Computed values

tungsten silicide WSi₂ in I4/mmm, #139, C11b, uniaxial strain ⊥ (100), transverse lattice vectors fixed; r2SCAN (remark: past the first instability in r2SCAN); min. phonon freq. (18% tensile strain, small-supercell q-points, excl. Γ acoustic modes, imaginary if < 0): -2.35 THz
W in Im-3m, #229, shear plane (112), shear direction [11-1], remaining stresses zero; r2SCAN; minimum phonon frequency over q-points commensurate with a small supercell at a shear strain of 21% (excluding acoustic modes at Γ, imaginary given as negative): 2.77 THz; minimum phonon frequency over q-points commensurate with a small supercell at a shear strain of 28% (excluding acoustic modes at Γ, imaginary given as negative): 1.92 THz
Rh in Fm-3m, #225, under uniaxial tension along [111], all other stress components relaxed; r2SCAN (remark: run without spin, though a magnetic state lies lower at the highest stress); min. phonon freq. (5% tensile strain, small-supercell q-points, excl. Γ acoustic modes, imaginary if < 0): 2.75 THz; min. phonon freq. (7.5% tensile strain, small-supercell q-points, excl. Γ acoustic modes, imaginary if < 0): 1.54 THz
hafnium oxide HfO₂ in P2₁/c, #14, monoclinic baddeleyite, a < b < c, β = 100°, under (010) biaxial tension with equal in-plane strains and zero out-of-plane normal stress; r2SCAN (remark: past the first instability in r2SCAN); lowest normal-mode frequency of a small supercell at biaxial strain ε = 5% (centre-of-mass translations omitted, negative for an unstable mode): 2.17 THz; lowest normal-mode frequency of a small supercell at biaxial strain ε = 6% (centre-of-mass translations omitted, negative for an unstable mode): 1.85 THz
cobalt silicide CoSi₂ in Fm-3m, #225, fluorite phase, constant 2 GPa hydrostatic tensile prestress, uniaxial tension along [111] with all other stresses relaxed, stress and strain measured from the prestressed state; r2SCAN (remark: the structure may change to another form before the highest stress); min. phonon freq. (17.5% tensile strain, small-supercell q-points, excl. Γ acoustic modes, imaginary if < 0): 2.57 THz; min. phonon freq. (22.5% tensile strain, small-supercell q-points, excl. Γ acoustic modes, imaginary if < 0): 1.13 THz
Ru in P63/mmc, in shear on (10-10) along [-12-10], other stresses relaxed; r2SCAN; minimum phonon frequency over q-points commensurate with a small supercell at a shear strain of 10.5% (excluding acoustic modes at Γ, imaginary given as negative): 1.58 THz
zirconium oxide ZrO₂ in P4₂/nmc, #137, tetragonal structure, in tension along [001], other stresses relaxed; r2SCAN; min. phonon freq. (2.5% tensile strain, small-supercell q-points, excl. Γ acoustic modes, imaginary if < 0): 2.02 THz
Cu in Fm-3m, #225, under equibiaxial tensile strain in the (110) plane, relaxed along the normal; r2SCAN; lowest normal-mode frequency of a small supercell at biaxial strain ε = 6% (centre-of-mass translations omitted, negative for an unstable mode): 2.48 THz
molybdenum silicide MoSi₂ in I4/mmm, #139, C11b, uniaxial strain ⊥ (001), transverse lattice vectors fixed; r2SCAN; min. phonon freq. (9% tensile strain, small-supercell q-points, excl. Γ acoustic modes, imaginary if < 0): 2.43 THz
Al in Fm-3m, #225, uniaxial strain ⊥ (100), zero transverse strain; r2SCAN (remark: past the first instability in r2SCAN); min. phonon freq. (24% tensile strain, small-supercell q-points, excl. Γ acoustic modes, imaginary if < 0): -1.57 THz
lithium niobium oxide LiNbO₃ in R3c, #161, LiNbO₃-type, uniaxial tension along [10-11], other stress components relaxed; r2SCAN; min. phonon freq. (8.1% tensile strain, small-supercell q-points, excl. Γ acoustic modes, imaginary if < 0): 2.72 THz; min. phonon freq. (8.8% tensile strain, small-supercell q-points, excl. Γ acoustic modes, imaginary if < 0): 2.55 THz
Nb in Im-3m, in shear on (001) along [100], other stresses relaxed; r2SCAN (remark: the structure may change to another form before the highest stress); minimum phonon frequency over q-points commensurate with a small supercell at a shear strain of 29.8% (excluding acoustic modes at Γ, imaginary given as negative): 2.23 THz